Calculated properties

Within r2SCAN+rVV10, Ce₂GeAt₂ in P3̄m1 is found to have a mean Bader basin volume (Ce) of 23.6 Å³, a mean Bader basin volume (Ge) of 37.2 Å³ and a mean Bader basin volume (At) of 52.1 Å³. PbBi₆S₁₀ in R3̄m was studied in r2SCAN shifted to the HSE06 gap+SOC, where its calculated onset above band gap equals 0.16 eV, its onset of direct absorption at 10 per μm equals 1.66 eV, its direct absorption at 589 nm equals 27 per μm and its efficiency of an ideal solar cell 0.5 μm thick by direct absorption equals 18.1 %. Within r2SCAN+rVV10, In₄SnTe₅ in I4/mmm is found to have an absorption of a small sphere in water (400 to 700 nm) of 11 μm²/μm³ and an absorption of a small sphere in water (700 to 1350 nm) of 10 μm²/μm³. Within r2SCAN+rVV10, sodium hexabromoplatinate(IV) (Na₂PtBr₆) in P2₁/c is found to have a field gradient Vzz (Na) of 0.31 ×10²¹ V/m², a field gradient's asymmetry (Na) of 0.86, a quadrupole coupling size (Na) of 0.789 MHz and a highest NQR line (Na) of 0.441 MHz. Within r²SCAN, K₃(BF₄)F₂ in Cmc2₁ is found to have a nearest neighbours (B–F) of 1.38 Å and a nearest neighbours (K–F) of 2.52 Å. Within r²SCAN, RbKC₂ in Pnma is found to have a distance to the next valence band of 0.00 eV. Within r²SCAN, B2 GdCd is found to have a unscreened plasma energy of free electrons of 4.08 eV, a lowest plasmon of 10.14 eV, a plasmonic quality −ε1/ε2 at 633 nm of 0.23, a sunlight absorbed by an opaque piece of 44 %, a daylight through a 10 nm film of 32 % and a mean interband ε2 from 800 to 2500 nm of 28. Within r²SCAN, Tl₂Ca₂PuO₆ in C2/m is found to have an electron density of states mass of 1.7 m_e, an effective density of conduction states at 300 K of 5.7e+19 per cm³, a distance to the next conduction band of its spin of 0.15 eV, a distance to the conduction bottom of the other spin of 0.68 eV, a hole mass of 4.8 m_e and a hole density of states mass of 2.6 m_e. Within HSE06, HgZr₄S₈ in R3̄m is found to have a calculated least direct gap of 0.37 eV, a calculated band gap with spin-orbit coupling of 0.37 eV and a calculated least direct gap with spin-orbit coupling of 0.37 eV. Within r2SCAN+rVV10, C12H8O3 in P-1 is found to have a calculated least direct gap of 2.84 eV. KMnICl₂ in P2₁/m was studied in r2SCAN+U+rVV10, where its electron density of states mass equals 6.0 m_e, its effective density of conduction states at 300 K equals 3.7e+20 per cm³, its distance to the next conduction band of its spin equals 0.01 eV, its hole mass equals 5.1 m_e, its hole density of states mass equals 4.7 m_e and its effective density of valence states at 300 K equals 2.5e+20 per cm³. Within r²SCAN, Ni3Cu4Ge2 in P-62m is found to have an interband ε2 (3 eV) of 10 and an interband ε2 (5 eV) of 9.1. C10H8O4N6 in P-1 was studied in r2SCAN+rVV10 shifted to the HSE06 gap, where its refractive index at long wavelengths equals 1.83, its electronic permittivity equals 3.34, its refractive index at 589 nm equals 1.90, its birefringence at long wavelengths equals 0.578, its birefringence at 589 nm equals 0.703 and its Abbe number equals 14. C2H8N8O6 in P-1 was studied in r2SCAN+rVV10, where its distance to the next valence band equals 0.03 eV. Within r²SCAN, Co₅Zn₂GeB₂ in P4/mbm is found to have an energy of formation of -0.11 eV/atom. Within r²SCAN, LiYOTe in P4/nmm is found to have an electron density of states mass of 1.9 m_e, an effective density of conduction states at 300 K of 6.5e+19 per cm³, a distance to the next conduction band of 0.00 eV, a hole mass of 0.52 m_e, a hole density of states mass of 2.6 m_e and an effective density of valence states at 300 K of 1e+20 per cm³. Within r²SCAN, calcium niobium oxynitride (CaNbO₂N) in P2₁/c is found to have a mean electron mass of 0.51 m_e. CdAlSbS in R3m was studied in r2SCAN+rVV10 shifted to the HSE06 gap, where its calculated onset above band gap equals 1.01 eV, its onset of direct absorption at 10 per μm equals 3.26 eV, its direct absorption at 589 nm equals 1.4 per μm and its efficiency of an ideal solar cell 0.5 μm thick by direct absorption equals 16.0 %. Within r²SCAN, Gd₄Cu₂O in I4/mmm is found to have a resistivity times mean free path along worst axis of 29.9 ×10⁻¹⁶ Ω m². Y₆RuSn₂ in P6̄2m was studied in r²SCAN, where its volume equals 27.7 Å³/atom. Within r²SCAN, BaYSi₂ in Cmcm is found to have a volume of 27.1 Å³/atom. Ni₄IrPt₅ in P4/mmm was studied in r²SCAN, where its net moment equals 0.50 μB/atom. YbFe₂ in P6₃/mmc was studied in r²SCAN, where its states at the Fermi level per eV per atom of its element (Yb 5d) equals 0.64, its states at the Fermi level per eV per atom of its element (Yb 4f) equals 1.00 and its states at the Fermi level per eV per atom of its element (Fe 3d) equals 0.62. Within r2SCAN+rVV10, TlRe₃S₄Cl₂ in P1̄ is found to have a mean electron mass of 3.40 m_e.